Calculated properties

| formula | space group | system | theory | energy difference ΔE with respect to the unstrained lattice [meV/atom] | ⟨σ_∥⟩ (tension positive) [GPa] |
|---|---|---|---|---|---|
| WMoAl10 | P312 | +2% equibiaxial strain in (0001), other strain components zero | PET-OMAD-S (machine-learned potential) | 10.66 | 5.389 |
| trigonal Se | P3221 | -1% biaxial strain in the (0001) plane | PBE+D3 | 0.367 | -0.226 |